DFT results

C₁₄H₁₂N₂Se₄ (space group P-1, no. 2), under 2 GPa / HSE06+D3 / lattice constant a: 4.380 angstrom / lattice constant b: 8.901 angstrom / lattice parameter c: 9.149 angstrom / density ρ: 2.514 g cm⁻³ / average nearest-neighbor distance ⟨d_NN⟩: 1.212 angstrom / mean first-shell distance at the Se site: 1.827 angstrom